Simulation summary

compound; case; functional; remark; QCC C_Q for In-115 [MHz]; ηQ
amorphous InGaZnO4 of low density (5.53 g/cm³); "In atom (with a share of the trapped electrons; neighbours O at 2.10, 2.20, 2.20 and 2.41 Å; nearest metal Zn at 2.58 Å; 4.55 Å from the defect) at interstitial H (charge -1; as a hydroxyl; nearest metals Zn at 2.4 Å, Zn at 2.5 Å, Zn at 2.7 Å, In at 3.2 Å and Ga at 3.3 Å)"; LAK on r2SCAN geometries; "such values missed their lab check, which had only other elements; a learned potential made the glass; it may ionize in a larger cell; metals trap two of the electrons, and in HSE06 such forms are almost never as stable as charge +1; includes a lasting rearrangement of the glass"; -268; 0.77